r2SCAN gives the Mg5Pd2Pt4Hg (001) surface (#123) (remark: on (001), S next to Hg, H to Pd) an energy of H2S's fragments side by side in r2SCAN of -0.72 eV.
r2SCAN gives the (110) surface of NiBe3 (Fm-3m) (remark: on (110), nearest to Be) an energy of H2S's fragments side by side in r2SCAN of -1.46 eV.